DFT results

compound; space group; theory; result
Bi4PtRh3Sr2; No. 115; r2SCAN+rVV10; "interband imaginary permittivity ε″ at 0.5 eV 49; interband imaginary permittivity ε″ at 0.75 eV 46; interband imaginary permittivity ε″ at 1 eV 30; interband imaginary permittivity ε″ at 1.25 eV 25; interband imaginary permittivity ε″ at 1.5 eV 13; interband imaginary permittivity ε″ at 2 eV 10"
Al2Au3La; No. 63; DFT (r2SCAN); "interband imaginary permittivity ε″ at 0.5 eV 55; interband imaginary permittivity ε″ at 0.75 eV 36; interband imaginary permittivity ε″ at 1 eV 35; interband imaginary permittivity ε″ at 1.25 eV 30; interband imaginary permittivity ε″ at 1.5 eV 23; interband imaginary permittivity ε″ at 2 eV 19"
Ba4PtAu2; C2/m; DFT (r2SCAN); "interband imaginary permittivity ε″ at 0.5 eV 45; interband imaginary permittivity ε″ at 0.75 eV 28; interband imaginary permittivity ε″ at 1 eV 19; interband imaginary permittivity ε″ at 1.25 eV 17; interband imaginary permittivity ε″ at 1.5 eV 15; interband imaginary permittivity ε″ at 2 eV 6.2"
Pt3Mg4; No. 166; DFT (r2SCAN); "interband imaginary permittivity ε″ at 3 eV 8.2; interband imaginary permittivity ε″ at 5 eV 4.4"
Zn5AgPd6; No. 71; DFT (r2SCAN); "interband imaginary permittivity ε″ at 3 eV 9.5; interband imaginary permittivity ε″ at 5 eV 5.5"
Nb6PtC4; Cmcm; DFT (r2SCAN); "interband imaginary permittivity ε″ at 0.5 eV 87; interband imaginary permittivity ε″ at 0.75 eV 57; interband imaginary permittivity ε″ at 1 eV 45; interband imaginary permittivity ε″ at 1.25 eV 36; interband imaginary permittivity ε″ at 1.5 eV 28; interband imaginary permittivity ε″ at 2 eV 20"
NbSc2C2; No. 15; DFT (r2SCAN); "interband imaginary permittivity ε″ at 0.5 eV 34; interband imaginary permittivity ε″ at 0.75 eV 34; interband imaginary permittivity ε″ at 1 eV 25; interband imaginary permittivity ε″ at 1.25 eV 17; interband imaginary permittivity ε″ at 1.5 eV 13; interband imaginary permittivity ε″ at 2 eV 9.8"
IrTi3S8; No. 166; r2SCAN+rVV10; "interband imaginary permittivity ε″ at 0.5 eV 1.6; interband imaginary permittivity ε″ at 0.75 eV 8.0; interband imaginary permittivity ε″ at 1 eV 12; interband imaginary permittivity ε″ at 1.25 eV 6.4; interband imaginary permittivity ε″ at 1.5 eV 7.5; interband imaginary permittivity ε″ at 2 eV 6.9"
Ni4Y3Ge4; No. 71; DFT (r2SCAN); "interband imaginary permittivity ε″ at 3 eV 14; interband imaginary permittivity ε″ at 5 eV 9.6"
PbPd2Tb2; No. 127; DFT (r2SCAN); "interband imaginary permittivity ε″ at 3 eV 15; interband imaginary permittivity ε″ at 5 eV 6.5"
HgAg2GeTe2S2; No. 42; r2SCAN+rVV10; "interband imaginary permittivity ε″ at 0.5 eV 1.3; interband imaginary permittivity ε″ at 0.75 eV 2.3; interband imaginary permittivity ε″ at 1 eV 3.3; interband imaginary permittivity ε″ at 1.25 eV 3.8; interband imaginary permittivity ε″ at 1.5 eV 4.2; interband imaginary permittivity ε″ at 2 eV 7.4"
L10 AuPd; -; DFT (r2SCAN); "interband imaginary permittivity ε″ at 3 eV 12; interband imaginary permittivity ε″ at 5 eV 5.0"